DFT results

Formula	Case	Functional	r(Si-F) at the TS, bond formed [Å]	Interatomic Ge-F distance in the activated complex (bond cleaved by the reaction) [Å]	Interatomic Ge-Si distance in the activated complex (bond cleaved by the reaction) [Å]	Lower bound for the TS imaginary mode (magnitude) [cm⁻¹]
Si(100)(2×1)-F, one F atop each dimer atom	etch step (*Si)GeF3 → *SiF + GeF2(g) (GeF2 leaving; once the site has reacted with 2 F2; Ge in place of the reacting Si atom), 1.18 nm² cell	r²SCAN+rVV10	2.08	1.93	2.50	179